Computed values

| crystal | system | theory | remark | ¹⁷O C_Q [MHz] |
|---|---|---|---|---|
| low-density a-InGaZnO$_4$ model with ρ = 4.75 g·cm⁻³ | O atom (bonded to 3 In; 3.04 Å from the defect) at interstitial H (charge -1; as a hydroxyl; nearest metals Zn at 2.6 Å, In at 2.8 Å, In at 2.8 Å, Zn at 2.9 Å and Zn at 3.1 Å) | LAK on r2SCAN geometries | such values missed their lab check; a learned potential made the glass; it may ionize in a larger cell; metals trap two of the electrons, and in HSE06 such forms are almost never as stable as charge +1 | 5.19 |